Relaxed structures from a DFT study of an ordered alloy with Si on 1 of 8 P sites in InP (F-43m); neutral In8P7Si cell of symmetry F-43m, in shear on (111) along [11-2]

They can include metastable forms, forms that only their symmetry keeps from distorting, and reference structures, such as a clean host or a free molecule. Many lattices were held, and may come from another functional.

The crystal with its guest (In8P7Si), relaxed in RPBE with its shear strain held at 28% and its other strains free:
{"group": "Cm", "cell": {"a": 13.807, "b": 8.956, "c": 9.533, "beta": 133.29}, "sites": [["In", "2a", 0.0001, 0.5, 0.502], ["In", "2a", 0.0001, 0.5, 0.9981], ["In", "2a", 0.4917, 0.5, 0.4939], ["In", "2a", 0.4917, 0.5, 0.9885], ["In", "4b", 0.245, 0.2481, 0.4949], ["In", "4b", 0.2501, 0.2459, 0.9993], ["P", "2a", 0.376, 0.5, 0.6262], ["P", "2a", 0.3794, 0, 0.6298], ["P", "2a", 0.3814, 0, 0.1318], ["P", "4b", 0.1281, 0.2482, 0.6284], ["P", "4b", 0.1283, 0.2482, 0.1286], ["Si", "2a", 0.3767, 0.5, 0.1273]]}

The crystal with its guest (In8P7Si), relaxed in RPBE with its shear strain held at 31.5% and its other strains free:
{"group": "Cm", "cell": {"a": 13.75, "b": 8.993, "c": 9.661, "beta": 134.53}, "sites": [["In", "2a", 0.4903, 0.5, 0.493], ["In", "2a", 0.4904, 0.5, 0.9876], ["In", "2a", 0.4999, 0, 0.5022], ["In", "2a", 0.5, 0, 0.9973], ["In", "4b", 0.2438, 0.2481, 0.4938], ["In", "4b", 0.2497, 0.2452, 0.9995], ["P", "2a", 0.3761, 0.5, 0.6263], ["P", "2a", 0.3801, 0, 0.6302], ["P", "2a", 0.3834, 0, 0.1334], ["P", "4b", 0.1289, 0.248, 0.6289], ["P", "4b", 0.1291, 0.248, 0.1293], ["Si", "2a", 0.3768, 0.5, 0.127]]}

The crystal with its guest (In8P7Si), relaxed in RPBE with its shear strain held at 35% and its other strains free:
{"group": "Cm", "cell": {"a": 13.661, "b": 9.022, "c": 9.56, "beta": 134.21}, "sites": [["In", "2a", 0.003, 0, 0.5036], ["In", "2a", 0.0031, 0.5, 0.5141], ["In", "2a", 0.497, 0, 0.9975], ["In", "2a", 0.4975, 0.5, 0.0084], ["In", "4b", 0.2501, 0.2482, 0.0075], ["In", "4b", 0.2503, 0.2555, 0.5013], ["P", "2a", 0.2497, 0, 0.8689], ["P", "2a", 0.2498, 0.5, 0.3643], ["P", "2a", 0.25, 0.5, 0.8731], ["P", "4b", 0.0002, 0.248, 0.8702], ["P", "4b", 0.4995, 0.248, 0.3695], ["Si", "2a", 0.2498, 0, 0.3728]]}

The crystal with its guest (In8P7Si), relaxed in RPBE with its shear strain held at 42% and its other strains free:
{"group": "Cm", "cell": {"a": 13.464, "b": 9.036, "c": 9.101, "beta": 131.64}, "sites": [["In", "2a", 0.0021, 0.5, 0.5169], ["In", "2a", 0.0033, 0, 0.5061], ["In", "2a", 0.4972, 0, 0.0003], ["In", "2a", 0.4995, 0.5, 0.0141], ["In", "4b", 0.2502, 0.2492, 0.0094], ["In", "4b", 0.2519, 0.2581, 0.5078], ["P", "2a", 0.2489, 0, 0.8637], ["P", "2a", 0.2492, 0.5, 0.3596], ["P", "2a", 0.2495, 0.5, 0.866], ["P", "4b", 0.0019, 0.2479, 0.8689], ["P", "4b", 0.4969, 0.2479, 0.3633], ["Si", "2a", 0.2483, 0, 0.3744]]}

The crystal with its guest (In8P7Si), relaxed in RPBE with its shear strain held at 38.5% and its other strains free:
{"group": "Cm", "cell": {"a": 13.558, "b": 9.036, "c": 9.329, "beta": 132.93}, "sites": [["In", "2a", 0.0024, 0.5, 0.5146], ["In", "2a", 0.0036, 0, 0.5053], ["In", "2a", 0.4971, 0, 0.9989], ["In", "2a", 0.4983, 0.5, 0.0111], ["In", "4b", 0.25, 0.2488, 0.0083], ["In", "4b", 0.2512, 0.2566, 0.5041], ["P", "2a", 0.2495, 0, 0.8672], ["P", "2a", 0.2495, 0.5, 0.8697], ["P", "2a", 0.2497, 0.5, 0.362], ["P", "4b", 0.0009, 0.2479, 0.8698], ["P", "4b", 0.4984, 0.248, 0.3668], ["Si", "2a", 0.2489, 0, 0.3733]]}
